Calculations on the (110) surface of Mn2FeAs [F-43m] (6.0 Å film) with DFT (PBEsol) (remark: doubtful) yield a surface energy of 2.08 J/m2.

With DFT (PBEsol), we obtain for the (110) surface plane of NbCuAl [I4mm] (thickness t = 8.1 Å) a surface energy of 2.03 J/m2.